First-principles data

compound	space group	system	functional	remark	result
niobium(III) nitride (NbN)	P-6m2	point defect Pt(Nb)	PBEsol on r2SCAN geometries	not checked against measurements	heat of solution of platinum (references: bulk Pt and bulk Nb) 4.55 eV
Al1 Os1	Pm-3m	point defect Ca(Al)	PBEsol on r2SCAN geometries	not checked against measurements	heat of solution of calcium (references: bulk Ca and bulk Al) 3.59 eV
Al3 Ni2	P-3m1	point defect Mg(Al), most favorable crystallographically distinct site	PBEsol on r2SCAN geometries	not checked against measurements	heat of solution of magnesium (references: bulk Mg and bulk Al) 1.09 eV
rhodium monosilicide (RhSi)	Pnma	point defect Al(Rh)	r2SCAN	not checked against measurements	heat of solution of aluminum (references: bulk Al and bulk Rh) 1.74 eV